Simulation summary

the reaction MoO2I2* → MoOI2* + O* on Mo(321) precovered with 10.8 H per nm², 1.11 nm² cell
functional: r2SCAN+rVV10//rev-vdW-DF2
remark: the same calculation in rev-vdW-DF2 missed its lab check on clean surfaces' barriers; the layer rearranges into a higher form than its reference, and a lower one may exist
transition-state energy relative to the gas-phase reactant: -5.20 eV
ETS(covered) − ETS(clean), both relative to the gas phase: 2.43 eV